C at the symmetric Σ9 (221)[1-10] tilt GB in Cu (fcc), interstitial, 1.3 solute atoms/nm² | r2SCAN | minimum C-Cu distance: 1.98 Å | Bader charge of the C solute: -1.01 e | expansion normal to the boundary relative to the clean boundary: 0.05 Å